The Cu_Al–F_Al pair (with F off-center) in Al [Fm3̄m, cubic] (4.26 Å pair in a 108-site cell, parent sites 2.82 Å apart, no host atom common to both first shells, F–Al coordination number 3) was studied in r²SCAN, where its change in the relaxation volume on pairing equals 0.7 Å³, its largest displacement of a host atom equals 0.17 Å, its Bader charge of Cu equals -0.87 e, its shortest Cu-Al distance equals 2.72 Å, its displacement of Cu off the lattice site equals 0.07 Å and its Bader charge of F equals -1.05 e.
Within r²SCAN, the Mo-F pair (Mo on Cu's site and F on Cu's site) in Cu [Fm-3m] (108-site supercell, 4.14 Å apart, on lattice sites 3.57 Å apart, sharing no host neighbours) is found to have a change in the relaxation volume on pairing of 0.4 Å³, a largest displacement of a host atom of 0.07 Å, a Bader charge of Mo of 0.53 e, a shortest Mo-Cu distance of 2.56 Å, a displacement of Mo off the lattice site of 0.00 Å and a Bader charge of F of -0.75 e.